Calculated properties

rutile TiO2 with 2 Al for Ti and 1 O vacancy in 12 formula units, lowest arrangement found, stress-free, space group Pm, the ideal rutile cell's axes a ≤ b, single domain at 0 K and fixed strain | DFT-PBEsol (remark: the same calculation in r2SCAN+rVV10 missed its lab check; a very soft mode makes the permittivity uncertain along one axis; the cell is polar, so this may be a frozen ferroelectric's response; undoped rutile TiO2 comes out much too soft) | smallest principal value of the zero-frequency dielectric tensor 67.2 | intermediate principal static relative permittivity 99.1 | largest principal component of the total (electronic + ionic) static dielectric tensor 389
interstitial oxygen in amorphous indium zinc oxide (In:Zn = 5:1), at a site where it rests at charge 0 as a peroxide ion, with O bonded to In at 2.13 Å, In at 2.21 Å, and O bonded to In at 2.14 Å, In at 2.33 Å, In at 2.63 Å, Fermi level at the conduction band minimum, against ½O2 | HSE06 (relaxed in HSE06) (remark: a learned potential made the glass; not checked against measurements, and a related check on crystals missed; one site in one model) | formation energy of the defect in the 0 charge state 0.89 eV | formation energy of the defect in the -1 charge state 1.01 eV | formation energy of the defect in the -2 charge state 0.10 eV
amorphous In-Ga-Zn oxide (In:Ga:Zn = 2:3:1), Ga atom (bonded to 5 O; 3.65 Å from the defect) at interstitial H (charge +1; as a hydroxyl; nearest metals Ga at 2.4 Å, Zn at 2.8 Å, In at 2.8 Å, In at 3.4 Å and In at 3.5 Å) | DFT-r2SCAN (remark: such values missed their lab check; a learned potential made the glass) | ⁷¹Ga quadrupolar coupling constant C_Q 18.0 MHz | EFG asymmetry parameter η 0.76
InGaZnO₄ [P2/m], substitutional phosphorus impurity at the oxygen site, Ga and Zn ordered in rows, charge +2, spin 1/2, on the O site with 2 Ga and 2 Zn at a mean 2.03 Å, about C1 symmetry, nucleus: O with 1 Ga at 1.96 Å and 3 In at 2.18 to 2.33 Å, 2.77 Å from the atom with the most spin | DFT-HSE06 (remark: this charge is never the stable one) | isotropic hyperfine parameter a for ¹⁷O -9.68 MHz | ¹⁷O anisotropic HFCC A_aniso (A∥ = A_iso + 2A_aniso) -6.27 MHz | CQ(¹⁷O) -1.67 MHz | EFG asymmetry parameter η 0.85 | Voronoi spin population of the atom 0.036 electrons | integrated s spin density inside the atomic PAW sphere 0.001 electrons
surface reaction NH₃(ads) + I(ads) → NH₂(ads) + HI(ads) on Ni-terminated δ-Ni₂Si(100) in the b < a < c setting | r2SCAN+rVV10//rev-vdW-DF2 (remark: not checked against measurements) | reaction energy with each species adsorbed separately 1.71 eV
reaction MoF₅(g) + 5/4 CH₃OH(g) → Mo(s) + 5/4 CO(g) + 5 HF(g) | rev-vdW-DF2 (remark: this method missed its lab check, putting depositions too far uphill) | electronic contribution to the reaction energy 2.59 eV | reaction free energy ΔG(T = 200 °C, pi = 1 bar for each gas) -0.07 eV | reaction free energy ΔG(T = 300 °C, pi = 1 bar for each gas) -0.58 eV | reaction free energy ΔG(T = 400 °C, pi = 1 bar for each gas) -1.08 eV
4H-SiC, interstitial platinum, net spin 0 μB at charge +2 and 1 μB at charge +1 | DD-r2SCAN + one-dimensional multiphonon theory with HSE06 coupling (remark: from an extrapolated curve; such values missed their lab check badly, and real capture can be far faster) | direct multiphonon hole capture cross-section at 300 K, charge state +1 4.1e-17 cm²
zinc-blende SiGe [F4̄3m], pair made of a substitutional boron impurity at the germanium site and interstitial hydrogen, an ordered alloy, charge -1, spin 1/2, about C3v symmetry, nucleus: Si with 4 Ge at 2.40 Å, 8.09 Å from the atom with the most spin, mean of 3 alike | DD-PBE0 on HSE06 geometries (remark: this charge is never the stable one; probably depends on the cell's size) | Voronoi spin population of the atom 0.011 electrons
glassy Hf₂Si₂O₅N₂, reaction Si-O + H2O → Si-OH + H-O of one molecule with one Si-O bond, at one 1.59 Å bond picked as typical, with the attacked Si bonded to 4 O, and the leaving O to 1 Si and 1 Hf at an angle of 129° to the bond | r2SCAN+rVV10 (remark: barely checked against measurements; a learned potential made the glass; probably about 0.2 eV too low, to judge by coupled cluster on molecules; the search is unsure in glasses with a metal; the attacked bond doesn't fully break) | transition state energy ETS (referenced to the free gas and pristine glass) 1.97 eV
the reaction Ni(dmap)2* → Ni(dmap)* + dmap* on Ni/Si-terminated NiSi(111), dmap: 1-dimethylamino-2-propoxide | r2SCAN+rVV10//rev-vdW-DF2 (remark: this method puts whole depositions too far uphill) | reaction energy with each species adsorbed separately -3.31 eV
B4 Al₀.₇₅Sc₀.₂₅N with 8.33% P occupancy of the anion site, stress-free, one quasi-random Al36Sc12P4N44 cell | DFT-PBEsol | longitudinal sound velocity v33^D 8.95 km s⁻¹
methyl-terminated OSG (SiCOH) with Me/Si ≈ 0.33 (Si₃₀C₁₀O₅₅H₃₀ cell), reaction Si-O + HCl → Si-Cl + H-O of one molecule with one Si-O bond, at one 1.62 Å bond picked as typical, with the attacked Si bonded to 4 O, and the leaving O to 2 Si at an angle of 132° to the bond | r2SCAN+rVV10 (remark: this method missed its lab check on reaction energies; the glass is a bond-switching model) | energy of reaction from the separated gas molecule and glass, negative when energetically favored 0.56 eV